| formula | system | method | remark | initial-state O 1s binding-energy shift (averaged over the O within 4 Å of the defect, relative to the same atoms without it, mean over 8 sites) [eV] | initial-state O 1s binding-energy shift (averaged over the O within 4 Å of the defect, relative to the same atoms without it, lowest of 8 sites) [eV] | initial-state O 1s binding-energy shift (averaged over the O within 4 Å of the defect, relative to the same atoms without it, highest of 8 sites) [eV] | scatter (1σ) of the initial-state O 1s binding-energy shift (among 8 sites, each averaged over the O within 4 Å of the defect, relative to the same atoms without it) [eV] |
|---|---|---|---|---|---|---|---|
| amorphous InGaZnO₄ quenched at 270 K/ps | O vacancy holding two H (charge 0) | r2SCAN | not checked against measurements; a learned potential made the glass; with the core hole its sign may differ; some sites include a lasting rearrangement of the glass | -0.04 | -0.14 | 0.06 | 0.09 |